Calculated properties

H8SeSr8Te3 in C2/m by HSE (remark: doubtful) -> average electron effective mass 0.39 m_e
Na4MgZnCl4Br4 in Immm by r²SCAN -> average electron effective mass 0.47 m_e